DFT results

Q: What does PBEsol ΔSCF on r2SCAN+rVV10 geometries give for a surface Ga atom (bonded to 4 O, and to Cl of the adsorbate; 1.0 Å below the adsorbate-free surface's top heavy atom) beside the adsorbed product of the step O-H* + TiCl4 → O-TiCl3* + HCl on am-InGaZnO4 with a surface OH concentration of 6.9 per nm² (surface coverage 0.86 nm⁻²) (remark: its lab check passed, but had no case like this; one small patch, and a learned potential made the glass; the surface is metastable, as it has a lower form; its calibration, in a metal, may not carry over; the product may have lower forms)?
A: The core-level Ga 2p3/2 binding energy (from the vacuum level of the adsorbate-free surface, calibrated to one measured line) is 1122.05 eV.